DFT results

At the DFT-PBEsol level, Mn₂Co₂₁B₆ in Fm-3m ((001)-plane biaxial strain: +1.5%) shows a mass density of 8.517 g/cm3, an average distance from each atom to its closest neighbor of 2.087 Å, a d_min(Mn–first shell) of 2.335 Å, a longest Mn–neighbour distance in the first coordination sphere of 2.335 Å and an out-of-plane strain normal to (001) of -1.289 %.

According to DFT-r2SCAN, ScAl₆GaP₈ in P3m1 has a mass density of 2.578 g/cm3, an average distance from each atom to its closest neighbor of 2.382 Å, an a-axis length of 3.886 Å, a lattice constant c of 25.83 Å and an avg. NN distance at the P site (4 neighbors) of 2.395 Å.

At the DFT-PBEsol level, MgLu₂HfO₆ in R3 shows a mass density of 8.764 g/cm3, an average distance from each atom to its closest neighbor of 2.077 Å, an a-axis length of 5.457 Å, a lattice constant c of 14.30 Å and an avg. NN distance at the Lu site (6 neighbors) of 2.236 Å.

At the DFT-HSE06 level, Au3NbS3Se in R3m shows a mass density of 6.692 g/cm3, an average distance from each atom to its closest neighbor of 2.411 Å, an a-axis length of 8.529 Å, a lattice constant c of 10.15 Å and an avg. NN distance at the Au site (6 neighbors) of 2.680 Å.

At the DFT-HSE06 level, CdHgSSe in R3m shows a mass density of 6.401 g/cm3, an average distance from each atom to its closest neighbor of 2.598 Å, an a-axis length of 4.266 Å, a lattice constant c of 41.87 Å and an avg. NN distance at the Hg site (4 neighbors) of 2.607 Å.

According to DFT-r2SCAN, Al₃In₂P₂Sb₃ in Cm has a mass density of 4.416 g/cm3, an average distance from each atom to its closest neighbor of 2.496 Å, an a-axis length of 14.14 Å, a b-axis lattice constant of 4.298 Å, a lattice constant c of 10.46 Å and a β angle of the conventional unit cell of 119.2 deg.

According to DFT-PBEsol, SnHg2Zn3S6 in C2 has a mass density of 6.794 g/cm3, an average distance from each atom to its closest neighbor of 2.539 Å, an a-axis length of 6.487 Å, a b-axis lattice constant of 11.22 Å, a lattice constant c of 6.468 Å and a β angle of the conventional unit cell of 109.4 deg.

According to DFT-r2SCAN, MoGa₂ in P6₂22 has a mass density of 7.276 g/cm3, an average distance from each atom to its closest neighbor of 2.654 Å, an a-axis length of 5.298 Å, a lattice constant c of 13.26 Å and an avg. NN distance at the Ga site (15 neighbors) of 3.159 Å.

According to r2SCAN+D3(BJ), BiS in C2/m (at p = 3 GPa) has a mass density of 8.486 g/cm3, an average distance from each atom to its closest neighbor of 2.819 Å and an avg. NN distance at the Bi site (2 neighbors) of 2.819 Å. Experiment gives BiS (phase not stated) at ambient pressure a density of 7.7 g/cm³.

At the r2SCAN+rVV10 level, PbBiSbTe₄ in P2₁/m shows a mass density of 7.275 g/cm3, an average distance from each atom to its closest neighbor of 3.081 Å, an a-axis length of 7.638 Å, a b-axis lattice constant of 4.408 Å, a lattice constant c of 14.44 Å and a β angle of the conventional unit cell of 100.1 deg.

According to DFT-PBEsol, Pb₂Zn₅SeTe₆ in R3m has a mass density of 7.594 g/cm3, an average distance from each atom to its closest neighbor of 2.877 Å, an a-axis length of 4.092 Å, a lattice constant c of 71.72 Å and an avg. NN distance at the Zn site (6 neighbors) of 2.841 Å.

According to DFT-PBEsol, BaNiSe₃ in P6₃/mmc has a mass density of 6.270 g/cm3, an average distance from each atom to its closest neighbor of 2.591 Å, an a-axis length of 6.563 Å, a lattice constant c of 6.147 Å and an avg. NN distance at the Se site (2 neighbors) of 2.418 Å.

At the DFT-PBEsol level, Ag₄Mg₅Tl in P4/mmm shows a mass density of 6.661 g/cm3, an average distance from each atom to its closest neighbor of 2.876 Å, an a-axis length of 3.278 Å, a lattice constant c of 17.57 Å and an avg. NN distance at the Tl site (14 neighbors) of 3.317 Å.

According to DFT-PBEsol, Ti₂HfIr₂CoAl₂ in P-4m2 has a mass density of 10.96 g/cm3, an average distance from each atom to its closest neighbor of 2.633 Å, an a-axis length of 4.067 Å, a lattice constant c of 7.068 Å and an avg. NN distance at the Hf site (8 neighbors) of 2.823 Å.

According to DFT-r2SCAN, Nb₃MoN₂ in P3m1 has a mass density of 8.354 g/cm3, an average distance from each atom to its closest neighbor of 2.149 Å, an a-axis length of 3.114 Å, a lattice constant c of 9.532 Å and an avg. NN distance at the Nb site (3 neighbors) of 2.162 Å.

At the DFT-r2SCAN level, IrNi in Pm-3m shows a mass density of 16.90 g/cm3, an average distance from each atom to its closest neighbor of 2.520 Å, an a-axis length of 2.910 Å and an avg. NN distance at the Ni site (8 neighbors) of 2.520 Å.